Calculated properties

Mg2CdZnTe4 (Cm), neutral Te vacancy (next to 1 Cd, 2 Mg and 1 Zn), 32-atom cell, from the pure elements by r²SCAN -> E_f 3.4 eV
YSi2 (P6/mmm, no. 191), V_Si^{0}, 24-atom host supercell, Y-rich regime by PBE (remark: doubtful: it includes the strain energy of another functional's geometry) -> E_f -1.6 eV
zincblende TiC (F-43m, no. 216), H_i^{0}, 32-atom host supercell, Ti-rich regime by r²SCAN (remark: doubtful: it includes the strain energy of another functional's geometry) -> E_f 0.1 eV
InGaPSb (R3m), neutral H interstitial, 28-atom cell, from the pure elements by PET-OMat-S (machine-learned potential) -> E_f 0.4 eV